First-principles data

Crystal	Space group	Method	Result
Mg$_{2}$PdAu$_{4}$	#139	DFT-r2SCAN	states at the Fermi level per eV per atom of its element (Pd 4d) 0.25; states at the Fermi level per eV per atom of its element (Au 5d) 0.056
Sr2IrZn	Amm2	DFT-r2SCAN	states at the Fermi level per eV per atom of its element (Sr 4d) 0.34; states at the Fermi level per eV per atom of its element (Ir 5d) 0.39; states at the Fermi level per eV per atom of its element (Zn 3d) 0.009
SrMg$_{2}$PtGe	#107	DFT-r2SCAN	states at the Fermi level per eV per atom of its element (Sr 4d) 0.43; states at the Fermi level per eV per atom of its element (Pt 5d) 0.20; states at the Fermi level per eV per atom of its element (Ge 4s) 0.029; states at the Fermi level per eV per atom of its element (Ge 4p) 0.68
SrAu$_{8}$Bi$_{3}$	#156	DFT-r2SCAN	states at the Fermi level per eV per atom of its element (Sr 4d) 0.21; states at the Fermi level per eV per atom of its element (Au 5d) 0.045; states at the Fermi level per eV per atom of its element (Bi 6s) 0.015; states at the Fermi level per eV per atom of its element (Bi 6p) 0.32